compound & symmetry & case & functional & remark & static dielectric constant \\
\hline
NaLa2TaO6 & P21/c, No. 14 & (010) biaxial strain, ε = -2.4% & GGA-PBEsol & - & 25.0 \\
CuAlSTe & I212121, No. 24 & - & r²SCAN & doubtful & 9.4 \\
Sr2BiSbO6 & C2/m, No. 12 & - & GGA-PBEsol & - & 31.0 \\
SrSbO3 & R-3, No. 148 & - & GGA-PBEsol & - & 46.7 \\